## NbTaLi2O6 [No. 146]
PET-OMAD-S (machine-learned potential) results
energy of mixing from LiNbO3 and LiTaO3 in the R-3 structure: 1.603 meV/atom